formula & symmetry & method & result \\
\hline
WNi4Al3 & I4/mmm, no. 139 & WC & DOS within ~0.2 eV of E_F 0.525 states/eV per atom \\
CsTlI2 & R3m, no. 160 & TASK & computed band gap 4.93 eV \\